Simulation summary

When the (210) facet of WZr (#221) is calculated with DFT (PBE), the surface energy per unit area is 2.1 J/m2.

When the (310) facet of Pt5Si2 (#15) is calculated with r2SCAN meta-GGA, the surface energy per unit area is 1.5 J/m2.

We ran r2SCAN meta-GGA on the (10-12) facet of ZnCaSi (#194) and found that its surface energy per unit area is 1.1 J/m2.

When the (11-20) facet of 3R-CaSi2 is calculated with r2SCAN meta-GGA, the surface energy per unit area is 1.1 J/m2.

When the (010) facet of PbPdSr (#62) is calculated with r2SCAN meta-GGA, the surface energy per unit area is 0.7 J/m2.

We ran r2SCAN+rVV10 on the (10-12) facet of BiAuBa (#194) and found that its surface energy per unit area is 0.7 J/m2.

When the (001) facet of CoLaSb2 (#129) is calculated with r2SCAN+rVV10, the surface energy per unit area is 1.1 J/m2.

When the (110) surface of Mg2Pb (Fm-3m) is calculated with DFT (PBE), the surface energy per unit area is 0.5 J/m2.